RuAl [Pm-3m], C migration by the interstitial mechanism, under 1 bar each of CH4 and H2, as if the solution stayed dilute and no compound formed
functional: r2SCAN + harmonic transition-state theory
remark: not checked against measurements
log₁₀[Φ/(atoms m⁻¹ s⁻¹)] at 100 °C: -24.0
log₁₀[Φ/(atoms m⁻¹ s⁻¹)] at 400 °C: -0.8
log₁₀[Φ/(atoms m⁻¹ s⁻¹)] at 800 °C: 10.2

cubic W [Im3̄m, no. 229], diffusion of interstitial helium, at 1 bar He, assuming a dilute solution and no compound formation
functional: RPBE + harmonic transition-state theory on rescaled r2SCAN geometries and vibrations
remark: not checked against measurements; rough, as the barrier is comparable to kT
log₁₀[Φ/(atoms m⁻¹ s⁻¹)] at 100 °C: -73.1
log₁₀[Φ/(atoms m⁻¹ s⁻¹)] at 400 °C: -33.3
log₁₀[Φ/(atoms m⁻¹ s⁻¹)] at 800 °C: -14.8